DFT results

Pd3Pb2Te2 (Pmmn) by r²SCAN -> EFG tensor eigenvalue V_zz for Te 6.07 ×10²¹ V/m², EFG asymmetry (Te) 0.77
Rb2AuBr7 (I4/mmm) by HSE06 -> calculated minimum direct band gap 1.96 eV, calculated E_g^SOC 1.81 eV, calculated smallest same-k valence-to-conduction gap with SOC 1.96 eV
Y8SiSe4S3 (R-3m) by r²SCAN -> stiffness coefficient c11 150 GPa, stiffness coefficient c12 43.6 GPa, stiffness coefficient c13 60.0 GPa, stiffness coefficient c33 132 GPa, stiffness coefficient c44 69.4 GPa, stiffness coefficient c14 -25.4 GPa
Sr4MgRh3O12 (Im-3m) by r²SCAN -> intraband plasma frequency 2.50 eV, rms electron group velocity at E_F 3.12 ×10⁵ m/s, product of resistivity and mean free path 34.0 ×10⁻¹⁶ Ω m², degree of spin polarization of the current 54 %
V5MoSb2 (P-4m2) by r²SCAN -> Sb 5p orbital occupancy per atom 3.6, antimony 5p band centre (filled states only, Fermi level at zero) -4.75 eV
Ti12Al3Si (Pmmm) by r²SCAN -> magnetization M 0.07 μ_B/atom
AuInS2 (Ibam) by r2SCAN+rVV10 -> energy above the convex hull 29 meV/atom, cohesive energy (E_coh) 3.63 eV per atom, density ρ 6.56 g/cm³, formation enthalpy with spin-orbit coupling -0.467 eV per atom
Sc3Pt2 (R-3) by r²SCAN -> N(E_F) with SOC 0.90 per eV per atom, binding energy per atom relative to free atoms (SOC included) 5.58 eV per atom